First-principles data

At the r²SCAN+rVV10 level, an I-on-Sb substitution (I_{Sb}) in ordered Ga0.5Al0.5Sb (#115) (an ordered alloy) shows an iodine Bader net charge at a total defect charge of +2 of -0.68 e and an iodine Bader net charge at a total defect charge of 0 of -0.73 e.